Simulation summary

CdRh2In (Fm-3m) by MACE-MPA-0 (machine-learned potential) -> lowest ω_opt(Γ) (< 0 if imaginary) 135.9 cm-1
trigonal MgYAu2Cd2 (P-3m1, No. 164), +1.5% biaxial strain in the (0001) plane, other dimensions held by DFT (r2SCAN) -> lowest ω_opt(Γ) (< 0 if imaginary) 42.58 cm-1
AuAg3 (I4/mmm), -2% biaxial strain in the (001) plane by hybrid DFT (HSE06) -> lowest ω_opt(Γ) (< 0 if imaginary) 86.44 cm-1
orthorhombic Ti5Mo (Cmmm, No. 65) by DFT (r2SCAN) -> lowest ω_opt(Γ) (< 0 if imaginary) 96.55 cm-1
orthorhombic Nb2Ir3 (Immm, No. 71) by hybrid DFT (HSE06) -> lowest ω_opt(Γ) (< 0 if imaginary) 93.28 cm-1
tetragonal Ti2WNbC4 (P4mm, No. 99) by DFT-PBEsol -> lowest ω_opt(Γ) (< 0 if imaginary) 131.6 cm-1
inverse perovskite Sr3SnO, -0.8% uniaxial strain along [001] by AM05 -> lowest ω_opt(Γ) (< 0 if imaginary) 83.52 cm-1
tetragonal Zr2Al (I4/mcm, No. 140), +4.5% uniaxial strain along [100] by hybrid DFT (HSE06) -> lowest ω_opt(Γ) (< 0 if imaginary) 80.85 cm-1